Calculated properties

TPSS run on Sn2GeSeTe2(11-20) slab in P3m1, No. 156, 4.3 Å film (remark: doubtful: it includes the strain energy of another functional's geometry) finished: E_surf = 0.2 J/m²
r²SCAN run on ordered Sc0.6In0.4N(1 0 0) slab in C2/m, No. 12, 13.8 Å film finished: E_surf = 2.6 J/m²
r²SCAN run on PdSeS(0 1 0) slab in Pca21, No. 29, 17.1 Å film (remark: doubtful: it includes the strain energy of another functional's geometry) finished: E_surf = 0.6 J/m²
LDA run on Hf3CN2(10-10) slab in P-3m1, No. 164, 8.3 Å film finished: E_surf = 3.3 J/m²
PET-MAD-S 1.6 (machine-learned potential) run on chalcopyrite copper indium diselenide(1 1 0) slab in I-42d, No. 122, 6.1 Å film finished: E_surf = 0.4 J/m²
PET-OMat-S (machine-learned potential) run on KAlMo2O8 (potassium aluminum molybdate) in P-3m1, No. 164, (10-10)-oriented surface, 9.7 Å film finished: E_surf = 1.8 J/m²
GGA-PBEsol run on YInN2 in P4/mmm, (110) surface, 7.1 Å film finished: E_surf = 1.0 J/m²
RPBE run on Li4NH (lithium nitride hydride) in I41/a, No. 88, (1 1 0)-oriented surface, 8.5 Å film finished: E_surf = 0.8 J/m²
GGA-PBE run on Li-Bi compound Li5Bi in R32, No. 155, (10-10)-oriented surface, 4.5 Å film finished: E_surf = 0.4 J/m²
GGA-PBE run on magnesium zinc silicide Mg2ZnSi2 in P2/c, No. 13, (0 0 1)-oriented surface, 13.3 Å film (remark: doubtful: it includes the strain energy of another functional's geometry) finished: E_surf = 0.8 J/m²
MACE-MPA-0 (machine-learned potential) run on Fe2CoAl in P4/mmm, (110) surface, 5.8 Å film finished: E_surf = 1.9 J/m²
EAM (force field) run on Pd in Fm-3m, (110) surface, 6.8 Å film finished: E_surf = 1.5 J/m² [lab value: Pd (fcc, Fm-3m): mean surface energy 2.1 J/m²]